Computed values

compound  symmetry  theory  result
MgPtIn$_{5}$  P4/mmm  r2SCAN  interband imaginary permittivity ε″ at 3 eV 8.2; interband imaginary permittivity ε″ at 5 eV 3.4
WFe$_{5}$  P4/mmm  r2SCAN  interband imaginary permittivity ε″ at 3 eV 20; interband imaginary permittivity ε″ at 5 eV 8.7
Ca$_{3}$Mg$_{2}$Pt$_{3}$In  Amm2  r2SCAN  interband imaginary permittivity ε″ at 0.5 eV 65; interband imaginary permittivity ε″ at 0.75 eV 39; interband imaginary permittivity ε″ at 1 eV 27; interband imaginary permittivity ε″ at 1.25 eV 25; interband imaginary permittivity ε″ at 1.5 eV 25; interband imaginary permittivity ε″ at 2 eV 15
Pd$_{4}$Se  Fdd2  r2SCAN  interband imaginary permittivity ε″ at 0.5 eV 87; interband imaginary permittivity ε″ at 0.75 eV 68; interband imaginary permittivity ε″ at 1 eV 47; interband imaginary permittivity ε″ at 1.25 eV 36; interband imaginary permittivity ε″ at 1.5 eV 30; interband imaginary permittivity ε″ at 2 eV 19
La$_{5}$P$_{4}$S  I4/mmm  r2SCAN+rVV10  interband imaginary permittivity ε″ at 3 eV 6.2; interband imaginary permittivity ε″ at 5 eV 6.5
La$_{3}$Pd$_{2}$ZnIn$_{3}$  P$\bar{6}$2m  r2SCAN  interband imaginary permittivity ε″ at 3 eV 12; interband imaginary permittivity ε″ at 5 eV 7.4
Ba$_{3}$Pd$_{4}$Ge$_{2}$  C2/m  r2SCAN  interband imaginary permittivity ε″ at 0.5 eV 47; interband imaginary permittivity ε″ at 0.75 eV 26; interband imaginary permittivity ε″ at 1 eV 21; interband imaginary permittivity ε″ at 1.25 eV 23; interband imaginary permittivity ε″ at 1.5 eV 15; interband imaginary permittivity ε″ at 2 eV 11
Nb3GeC2  P63/mmc  r2SCAN  interband imaginary permittivity ε″ at 3 eV 11; interband imaginary permittivity ε″ at 5 eV 11
Hf$_{4}$RhGa$_{3}$  Pmm2  r2SCAN  interband imaginary permittivity ε″ at 3 eV 12; interband imaginary permittivity ε″ at 5 eV 10
Nb$_{6}$AlSn  Pm$\bar{3}$  r2SCAN  interband imaginary permittivity ε″ at 3 eV 21; interband imaginary permittivity ε″ at 5 eV 10
Sr$_{2}$Ni$_{2}$In$_{3}$  C2/m  r2SCAN  interband imaginary permittivity ε″ at 3 eV 9.5; interband imaginary permittivity ε″ at 5 eV 4.9
Hf3RhCu2  Cmmm  r2SCAN  interband imaginary permittivity ε″ at 0.5 eV 63; interband imaginary permittivity ε″ at 0.75 eV 64; interband imaginary permittivity ε″ at 1 eV 53; interband imaginary permittivity ε″ at 1.25 eV 28; interband imaginary permittivity ε″ at 1.5 eV 22; interband imaginary permittivity ε″ at 2 eV 14
Cs$_{2}$Ag$_{2}$Cl$_{5}$  P4/mmm  r2SCAN+rVV10  interband imaginary permittivity ε″ at 0.5 eV 4.0; interband imaginary permittivity ε″ at 0.75 eV 2.7; interband imaginary permittivity ε″ at 1 eV 0.45; interband imaginary permittivity ε″ at 1.25 eV 0.25; interband imaginary permittivity ε″ at 1.5 eV 0.47; interband imaginary permittivity ε″ at 2 eV 0.86
Ca$_{2}$AgSn  P4/mmm  r2SCAN  interband imaginary permittivity ε″ at 0.5 eV 33; interband imaginary permittivity ε″ at 0.75 eV 23; interband imaginary permittivity ε″ at 1 eV 43; interband imaginary permittivity ε″ at 1.25 eV 31; interband imaginary permittivity ε″ at 1.5 eV 19; interband imaginary permittivity ε″ at 2 eV 10
PuRu$_{3}$C  Pm$\bar{3}$m  r2SCAN  interband imaginary permittivity ε″ at 0.5 eV 50; interband imaginary permittivity ε″ at 0.75 eV 48; interband imaginary permittivity ε″ at 1 eV 30; interband imaginary permittivity ε″ at 1.25 eV 20; interband imaginary permittivity ε″ at 1.5 eV 18; interband imaginary permittivity ε″ at 2 eV 27
Au$_{6}$Zn$_{2}$In  C2/m  r2SCAN  interband imaginary permittivity ε″ at 0.5 eV 99; interband imaginary permittivity ε″ at 0.75 eV 49; interband imaginary permittivity ε″ at 1 eV 33; interband imaginary permittivity ε″ at 1.25 eV 28; interband imaginary permittivity ε″ at 1.5 eV 20; interband imaginary permittivity ε″ at 2 eV 15